| crystal | space group | theory | result |
|---|---|---|---|
| SrLa4Al4TiO15 | Pmma | DFT-r2SCAN | EFG Vzz (Sr) 1.11 ×10²¹ V/m²; quadrupole asymmetry parameter for strontium 0.29; size of the Sr NMR quadrupolar coupling CQ 8.16 MHz; position of the highest-frequency peak in the strontium NQR spectrum 1.35 MHz; EFG Vzz (Ti) 1.50 ×10²¹ V/m²; quadrupole asymmetry parameter for titanium 0.71 |
| V2FePtN | P4/mmm | DFT-r2SCAN | EFG Vzz (N) 2.92 ×10²¹ V/m²; quadrupole asymmetry parameter for nitrogen 0.00; size of the N NMR quadrupolar coupling CQ 1.44 MHz; position of the highest-frequency peak in the nitrogen NQR spectrum 1.08 MHz |